Within r²SCAN, monoclinic GaMoO₄ (No. 12) is found to have a largest atomic moment of 0.41 μB, a magnetisation of 0.00 T and a lead of parallel spins over the best other order of -1.8 meV per magnetic atom.